Formula  Symmetry  Case  Theory  Result
La$_2$MgP$_2$  -  slab model of the (100) surface, around 12 Å in thickness, indices relative to the ordered structure's axes, outermost La exchanged for Y  HSE06 hybrid DFT  work function 2.84 eV
La3Cu  Pnma  -  HSE06 hybrid DFT  density of states within about 0.4 eV of the Fermi level 0.964 states/eV per atom